Calculated properties

Within RPBE on rescaled rev-vdW-DF2 geometries, Al-terminated NiAl(100) with subsurface interstitial N (N in its lowest-energy position at depths up to 2.15 Å, 1.5 atoms nm⁻²) (remark: the same calculation in rev-vdW-DF2 missed its lab check on pure metals; the clean slab may be magnetic) is found to have an absorption energy (N taken from gaseous NH3 minus 3/2 H2, negative if exothermic) of 1.98 eV.

Nb_Si in 4H-SiC (P63mc) (4H, site Si_k, q = -1, 2S = 2, n_def = 1 × 10²⁰ cm⁻³, no phonon-carrier scattering, directional avg.) was studied in PBEsol (partly with r2SCAN force constants) + T-matrix and Boltzmann transport (remark: the same calculation in r2SCAN missed its lab check on dopants that give free carriers; the defect's scattering is probably a little low; leaves out scattering by the defect's spin or reorientation; rough, as its electronic state depends on the k-points; sensitive to a small gap between the defect's levels), where its lattice thermal conductivity at 200 K equals 235 W/(m K), its lattice thermal conductivity at 400 K equals 114 W/(m K) and its lattice thermal conductivity at 600 K equals 79.8 W/(m K).

Within optB88-vdW on rev-vdW-DF2 geometries, an ordered monolayer of the amine C10H6F17N (R-NH2 → RNH2*, R = 1H,1H,2H,2H-perfluorodecyl) on clean Rh(111) (surface density 2.68 molecules per nm², 1 in each cell) (remark: not checked against measurements; noisy by about 0.05 eV) is found to have a work function of the uncoated surface of 5.46 eV.

The ligand transfer F* + SiHCl(CH3)2 → H* + SiFCl(CH3)2, which hands H to a top Zr atom (originally bonded to 5 F and 3 O) on fluorinated monoclinic ZrO2(-111), with 18.0 F per nm² (1.33 nm² cell) was studied in rev-vdW-DF2//r2SCAN+rVV10 (remark: not checked against measurements; the product has a lower form; the starting site has a lower form; the surface is metastable, as it has a lower form), where its reaction energy (from the separated reactants to the separated products) equals 0.79 eV and its desorption energy of the gaseous product equals 0.53 eV.